First-principles data

Zr₃C₂S (space group P6₃/mmc, #194) by MACE-MPA-0 (machine-learned potential) → average volume per atom 14.6 A^3/atom
Cd₃ZnS₃Se (space group R3m, #160) by LDA → formation energy -0.67 eV per atom
Cu₂MgSnS₂Se₂ (space group C2, #5) by r²SCAN → average Mg-site bond length (4 nearest neighbors) 2.520 Å
Al₆MoWCo₄ (space group I4/mmm, #139) by revTPSS → total magnetic moment per atom 0.11 μB per atom
magnesium scandium selenide (space group R3̄m, #166) by rVV10 → average volume per atom 28.0 A^3/atom
Sr₃Ca₃Pt₃Ag₂Au (space group C2, #5), ε_biax = +2.4% in the (100) plane by GGA-PBEsol (remark: without LO-TO splitting) → highest Γ-point phonon frequency 174 1/cm
ordered ScSe₀.₅Te₀.₅ (space group P6₃/mmc, #194) by r2SCAN+rVV10 → average volume per atom 23.0 A^3/atom
InGa₅PAs₅ (space group Pmm2, #25) by HSE → theoretical E_g (direct) 1.232 eV
Mg₂Pb₂SnS₅ (space group R3m, #160), -1.2% strain applied along the [0001] axis by HSE → theoretical E_g (direct) 1.148 eV, total energy per atom referenced to zero strain 0.815 meV atom⁻¹, applied uniaxial stress (σ > 0 for tension) -0.955 GPa
TaAgPtPd (space group I4̄m2, #119), lattice fixed to that of TaRhPtPd by optPBE-vdW → N(E) within ~0.2 eV of E_F 0.948 states/eV per atom, mean Fermi velocity ⟨v_F⟩ 2.325 10⁵ m/s
In₃AlAs₂P₂ (space group Fmm2, #42) by PET-OMAD-S (machine-learned potential) → B_0 62 GPa
In₅PBi₂Sb₂ (space group R3m, #160) by LDA (remark: without LO-TO splitting) → highest Γ-point phonon frequency 295 1/cm
scandium orthoniobate (space group C2/c, #15) by rSCAN (remark: doubtful: it includes the strain energy of another functional's geometry) → formation energy -3.40 eV per atom
Zr₂AlN (space group R3m, #160), lattice fixed to that of Zr₂GaN by GGA-PBEsol → phonon-limited basal-plane resistivity at 300 K 19.29 micro-ohm cm, e-ph resistivity at 300 K (I ∥ c) 41.15 micro-ohm cm, dimensionless electron–phonon coupling λ_el-ph 0.329, electron mean free path at 300 K 7.309 nm
rhombohedral perovskite potassium metaniobate, uniaxial strain ∥ [11̄00]: +1.5%, transverse dimensions constant by r²SCAN → lowest optical-branch frequency at the BZ center (negative for an imaginary mode) 172.5 1/cm
CrRh (space group Pmma) by r²SCAN → formation energy 0.07 eV per atom